First-principles data

Within PBE, a neutral germanium monovacancy (VGe) (6-fold site) in ordered Ge1.5Si1.5N4 (space group R-3m) (28 atoms per supercell) (remark: doubtful) is found to have a net spin moment of the cell of 4 μB.

Within PBE+D4, magnesium at the lithium position (MgLi) in ordered Na0.75Li0.25I (space group P-43m) (sublattice concentration 1/4) (remark: doubtful: the moment doesn't fit the electron count, so bands are partly filled on this k-mesh) is found to have a net spin moment of the cell of 0.746 μB and a largest spin moment on one atom of 0.116 μB.

Within PBEsol, fluorine at the oxygen position (FO) in YAuO2 (space group P63/mmc) (-1.5% biaxial strain in the (0001) plane, 1/16 doping) (remark: doubtful: the moment doesn't fit the electron count, so bands are partly filled on this k-mesh) is found to have a net spin moment of the cell of 0.893 μB and a largest spin moment on one atom of 0.158 μB.

Ti substituting for Sc (site 1 of 2) in Sc3In2N5 (space group C2/m) (16.7% Ti) was studied in PBEsol (remark: doubtful: the moment doesn't fit the electron count, so bands are partly filled on this k-mesh), where its net spin moment of the cell equals 0.524 μB and its largest spin moment on one atom equals 0.267 μB.

Within optB88-vdW, Au substituting for Zn in Mg4ZnO5 (space group R-3m) (1 in 4) is found to have a net spin moment of the cell of 1 μB and a largest spin moment on one atom of 0.474 μB.

As substituting for O (7-fold site) in Cs2RbTaO8 (space group I-42m) (1 in 16) was studied in PBEsol, where its net spin moment of the cell equals 1 μB and its largest spin moment on one atom equals 0.130 μB.

A neutral K vacancy (site 2 of 2) in K3Ca2SbO6 (space group Fddd) (24-atom cell) was studied in PBEsol, where its net spin moment of the cell equals 0.999 μB and its largest spin moment on one atom equals 0.137 μB.

A neutral aluminum monovacancy (VAl) in ordered In0.5Al0.5P (space group P3m1) (36 atoms per supercell) was studied in PBE (remark: doubtful), where its net spin moment of the cell equals 0.491 μB and its largest spin moment on one atom equals 0.082 μB.

A neutral Ba interstitial in beta-BaFe2S4 (space group I4/m) (28-atom cell) was studied in SCAN (remark: doubtful: the moment doesn't fit the electron count, so bands are partly filled on this k-mesh), where its net spin moment of the cell equals 1.784 μB and its largest spin moment on one atom equals 3.135 μB.

Titanium at the gallium position (TiGa) in monoclinic GaAlO3 (space group C2/m) (16.7% Ti substitution) was studied in PBEsol, where its net spin moment of the cell equals 0.957 μB and its largest spin moment on one atom equals 0.804 μB.

A neutral potassium monovacancy (VK) in muriate of potash (KCl) (32 atoms per supercell) was studied in PBEsol (remark: doubtful), where its net spin moment of the cell equals 0.932 μB.

Phosphorus at the carbon position (PC) (site 3 of 5) in ordered Sn0.2Si0.8C (space group P3m1) (sublattice concentration 1/15) was studied in HSEsol (remark: doubtful), where its net spin moment of the cell equals 0.500 μB and its largest spin moment on one atom equals 0.014 μB.

A neutral B vacancy in dolomite-type BaB2TiO6 (space group R-3) (30-atom cell) was studied in r2SCAN, where its net spin moment of the cell equals 3 μB and its largest spin moment on one atom equals 0.702 μB.

A neutral bismuth monovacancy (VBi) (site 2 of 3) in a sheet of Bi3SbSe6 (20 atoms per supercell) was studied in PBE+D3(BJ) (remark: doubtful: the moment doesn't fit the electron count, so bands are partly filled on this k-mesh), where its net spin moment of the cell equals 0.779 μB and its largest spin moment on one atom equals 0.131 μB.

Within HSE06, arsenic at the selenium position (AsSe) (site 2 of 3) in ordered GaTe0.25Se0.75 (space group P3m1) (16.7% As substitution) (remark: doubtful) is found to have a net spin moment of the cell of 0.125 μB and a largest spin moment on one atom of 0.030 μB.

Bismuth at the cadmium position (BiCd) (site 1 of 3) in ordered Cd0.5Zn0.5Te (space group P3m1) (sublattice concentration 1/9) was studied in LDA (remark: doubtful), where its net spin moment of the cell equals 0.328 μB and its largest spin moment on one atom equals 0.111 μB.